Simulation summary

Crystal & Space group & Functional & Temperature derivative of thermal pressure in the a direction at 300 K [MPa/K] & Compressive thermal stress along b per unit temperature rise in a fixed cell at 300 K [MPa/K] & Temperature derivative of thermal pressure in the c direction at 300 K [MPa/K] \\
\hline
α-cristobalite SiO2 & P41212 & r²SCAN & 0.26 & 0.26 & 0.69 \\